| crystal | case | method | remark | result |
|---|---|---|---|---|
| α-quartz SiO2(10-10) with 7.6 vicinal silanols per nm² | etch step (*O)3SiF + Cl2(g) → (*O)2SiClF + *OCl (Cl2 breaking the Si-O back bond), 1.31 nm² cell | r2SCAN+rVV10 | the reference surface relaxed to a lower form; charges from the smooth valence density | atoms-in-molecules charge on the reacting silicon atom in the transition structure 3.21 e; atoms-in-molecules charge on the reacting oxygen atom in the transition structure -1.23 e |
| β-Si3N4(0001) slab capped with 6.0 OH/nm² and 6.0 NH/nm² | etch step (*N)Si(OH)3 + H2O(g) + H2O(g) → *NH + H2O(g) + Si(OH)4(g) (H2O breaking the last Si-N back bond, with a second H2O as the proton's relay; once the site has reacted with 2 H2O), A_cell = 1.50 nm² | r2SCAN+rVV10 | the reference surface relaxed to a lower form; the surface is metastable, as it has a lower form; charges from the smooth valence density | atoms-in-molecules charge on the reacting silicon atom in the transition structure 3.18 e; atoms-in-molecules charge on the reacting nitrogen atom in the transition structure -2.14 e |